Within rev-vdW-DF2, the band of the Si-O stretch of OH bonded to Si (mixed with the motion of the slab's own bonds; bend of OH bonded to Si; 7 modes per cell) at the reacting site before the step Hf-O-H* + ZrCl4 → Hf-O-ZrCl3* + HCl (earlier: HfCl4 binds at O-H and loses Cl as HCl, then H2O replaces the grafted group's Cl with OH, releasing HCl (three times)) on OH-terminated α-cristobalite SiO₂(101) with 4.9 single Si-OH groups per nm² (1.6 nm² per periodic cell) (remark: such values missed their lab check in r2SCAN+rVV10) is found to have a harmonic wavenumber (intensity-weighted mean) of 914 cm-1.